Simulation summary

Crystal & System & Theory & Remark & Result \\
\hline
release of N,N'-dimethylacetamidinate from adsorbed Al(Me-amd)(C2H5)2 as Me-amd*, leaving Al(C2H5)2*, on Al/Ir-terminated IrAl(110) & Me-amd: N,N'-dimethylacetamidinate & harmonic transition-state theory on optB88-vdW//rev-vdW-DF2 & the same calculation in rev-vdW-DF2 missed its lab check on barriers & 200 °C forward rate constant, log10(k/s⁻¹) 11.7; 300 °C forward rate constant, log10(k/s⁻¹) 12.1; 400 °C forward rate constant, log10(k/s⁻¹) 12.3; log10 of the reverse rate coefficient in s⁻¹ per surface site at 300 °C, for unit coverages of the reacting species 12.2; log10 of the reaction probability per gas-surface collision at 300 °C 0.0 \\
loss of one B atom from adsorbed BBB to the surface, forming B2* and B*, on Si-terminated NiSi2(111) & - & harmonic transition-state theory on optB88-vdW//rev-vdW-DF2 & the same calculation in rev-vdW-DF2 missed its lab check on barriers; the surface itself rearranges & 200 °C forward rate constant, log10(k/s⁻¹) 3.6; 300 °C forward rate constant, log10(k/s⁻¹) 5.3; 400 °C forward rate constant, log10(k/s⁻¹) 6.6 \\
CH3CH(CH2)OH(ads) → CH3C(CH2)OH(ads) + H(ads) on the Ir(111) surface & - & harmonic transition-state theory on r²SCAN+rVV10//rev-vdW-DF2 & the same calculation in rev-vdW-DF2 missed its lab check on barriers & 200 °C forward rate constant, log10(k/s⁻¹) 9.6; 300 °C forward rate constant, log10(k/s⁻¹) 10.3; 400 °C forward rate constant, log10(k/s⁻¹) 10.8; log10 of the reverse rate coefficient in s⁻¹ per surface site at 300 °C, for unit coverages of the reacting species 6.3 \\
reaction cyclo[CH(SiCl)CHCHCHCH]* → (Cp)* + SiCl* on Si-terminated NbSi2(10-12) & - & harmonic transition-state theory on rev-vdW-DF2 & this method missed its lab check on barriers; the barrier may be too low, as DFT didn't follow the whole path & 200 °C forward rate constant, log10(k/s⁻¹) 8.3; 300 °C forward rate constant, log10(k/s⁻¹) 9.3; 400 °C forward rate constant, log10(k/s⁻¹) 10.0; log10 of the reverse rate coefficient in s⁻¹ per surface site at 300 °C, for unit coverages of the reacting species 5.7 \\
fragmentation of surface-bound SiCl3N(CH3)2 into surface-bound N(CH3)2 and SiCl3 on the Si-terminated (021) plane of C49-type TiSi2 (a shortest, b longest) & - & harmonic transition-state theory on RPBE//rev-vdW-DF2 & only an estimate, as no saddle converged; the reactant is unbound in this method, so this means little & 200 °C forward rate constant, log10(k/s⁻¹) -6.8; 300 °C forward rate constant, log10(k/s⁻¹) -3.4; 400 °C forward rate constant, log10(k/s⁻¹) -1.0 \\
the reaction Rh(CH2CHCHCH2)* → Rh* + CH2CHCHCH2* on Rh(111) & - & harmonic transition-state theory on RPBE//rev-vdW-DF2 & the saddle has no imaginary mode on a rigid slab & 200 °C forward rate constant, log10(k/s⁻¹) 5.6; 300 °C forward rate constant, log10(k/s⁻¹) 6.7; 400 °C forward rate constant, log10(k/s⁻¹) 7.5; log10 of the reverse rate coefficient in s⁻¹ per surface site at 300 °C, for unit coverages of the reacting species 9.5 \\
Sc(CH3CH(CH2)CH3)Br2(ad) + H(ad) → ScBr2(ad) + CH3CH(CH3)CH3(ad) (Al3Sc(111) slab, Al/Sc termination) & - & harmonic transition-state theory on optB88-vdW//rev-vdW-DF2 & the same calculation in rev-vdW-DF2 missed its lab check on barriers; the saddle is only one stage's, and another may be higher; DFT didn't follow the whole path & common logarithm of the rate constant of the forward reaction in s⁻¹ per site, at 200 °C and unit coverages 4.8; common logarithm of the rate constant of the forward reaction in s⁻¹ per site, at 300 °C and unit coverages 6.2; common logarithm of the rate constant of the forward reaction in s⁻¹ per site, at 400 °C and unit coverages 7.3; log10 of the reverse rate coefficient in s⁻¹ per surface site at 300 °C, for unit coverages of the reacting species 6.6 \\
CH3NHCH(ads) → CH3NHC(ads) + H(ads) on the W(110) surface & - & harmonic transition-state theory on optB88-vdW//rev-vdW-DF2 & the same calculation in rev-vdW-DF2 missed its lab check on barriers & 200 °C forward rate constant, log10(k/s⁻¹) 10.8; 300 °C forward rate constant, log10(k/s⁻¹) 11.2; 400 °C forward rate constant, log10(k/s⁻¹) 11.5; log10 of the reverse rate coefficient in s⁻¹ per surface site at 300 °C, for unit coverages of the reacting species 5.3 \\
elementary step CH3N(C)CH2C* → CH3NC* + CH2C* on CoAl(110) with mixed Al/Co termination & - & harmonic transition-state theory on RPBE//rev-vdW-DF2 & - & 200 °C forward rate constant, log10(k/s⁻¹) 4.9; 300 °C forward rate constant, log10(k/s⁻¹) 6.6; 400 °C forward rate constant, log10(k/s⁻¹) 7.8; log10 of the reverse rate coefficient in s⁻¹ per surface site at 300 °C, for unit coverages of the reacting species 3.5 \\
Ta(NH)Br2* + H* → Ta(NH)Br* + HBr* on the N-terminated ε-TaN(10-11) surface & - & harmonic transition-state theory on RPBE//rev-vdW-DF2 & a much lower path may exist; only an estimate, as no saddle converged & common logarithm of the rate constant of the forward reaction in s⁻¹ per site, at 200 °C and unit coverages -22.4; common logarithm of the rate constant of the forward reaction in s⁻¹ per site, at 300 °C and unit coverages -15.8; common logarithm of the rate constant of the forward reaction in s⁻¹ per site, at 400 °C and unit coverages -11.3; log10 of the reverse rate coefficient in s⁻¹ per surface site at 300 °C, for unit coverages of the reacting species 4.1 \\
CHCCHCHC* dissociation into CCHCHC* and CH* on Co(0001) & - & harmonic transition-state theory on rev-vdW-DF2 & this method missed its lab check on barriers & 200 °C forward rate constant, log10(k/s⁻¹) 1.6; 300 °C forward rate constant, log10(k/s⁻¹) 3.6; 400 °C forward rate constant, log10(k/s⁻¹) 5.0; log10 of the reverse rate coefficient in s⁻¹ per surface site at 300 °C, for unit coverages of the reacting species 6.6 \\
the reaction MoCl3* → MoCl2* + Cl* on Mo/N-terminated β-Mo2N(001) & - & harmonic transition-state theory on optB88-vdW//rev-vdW-DF2 & the same calculation in rev-vdW-DF2 missed its lab check on barriers & 200 °C forward rate constant, log10(k/s⁻¹) 12.3; 300 °C forward rate constant, log10(k/s⁻¹) 12.3; 400 °C forward rate constant, log10(k/s⁻¹) 12.3; log10 of the reverse rate coefficient in s⁻¹ per surface site at 300 °C, for unit coverages of the reacting species 9.1 \\
loss of one Br atom from adsorbed Al(C2H5)3Br to the surface, forming Al(C2H5)3* and Br*, on Al-terminated Al3Ta(110) & - & harmonic transition-state theory on optB88-vdW//rev-vdW-DF2 & the same calculation in rev-vdW-DF2 missed its lab check on barriers; the barrier may be too low, as DFT didn't follow the whole path & 200 °C forward rate constant, log10(k/s⁻¹) 8.7; 300 °C forward rate constant, log10(k/s⁻¹) 9.4; 400 °C forward rate constant, log10(k/s⁻¹) 10.0; log10 of the reverse rate coefficient in s⁻¹ per surface site at 300 °C, for unit coverages of the reacting species 8.4 \\
Al(CH3)Cl* dissociation into AlCl* and CH3* on Ni(111) & - & harmonic transition-state theory on RPBE//rev-vdW-DF2 & - & 200 °C forward rate constant, log10(k/s⁻¹) 7.6; 300 °C forward rate constant, log10(k/s⁻¹) 8.3; 400 °C forward rate constant, log10(k/s⁻¹) 8.9; log10 of the reverse rate coefficient in s⁻¹ per surface site at 300 °C, for unit coverages of the reacting species 9.1 \\
loss of one I atom from adsorbed MoOI4 to the surface, forming MoOI3* and I*, on Si-terminated Mo3Si(110) & - & harmonic transition-state theory on r²SCAN+rVV10//rev-vdW-DF2 & the same calculation in rev-vdW-DF2 missed its lab check on barriers & 200 °C forward rate constant, log10(k/s⁻¹) 9.9; 300 °C forward rate constant, log10(k/s⁻¹) 10.3; 400 °C forward rate constant, log10(k/s⁻¹) 10.6; log10 of the reverse rate coefficient in s⁻¹ per surface site at 300 °C, for unit coverages of the reacting species 0.7; log10 of the reaction probability per gas-surface collision at 300 °C 0.0 \\
CCHCH(O)CCC* dissociation into CCCCHO* and CHC* on Ru(10-11) & - & harmonic transition-state theory on RPBE//rev-vdW-DF2 & - & 200 °C forward rate constant, log10(k/s⁻¹) 6.4; 300 °C forward rate constant, log10(k/s⁻¹) 7.6; 400 °C forward rate constant, log10(k/s⁻¹) 8.5; log10 of the reverse rate coefficient in s⁻¹ per surface site at 300 °C, for unit coverages of the reacting species -0.5 \\